Calculated properties

1. PmCu2BS4 (P3121): r2SCAN heat of formation -1.03 eV atom⁻¹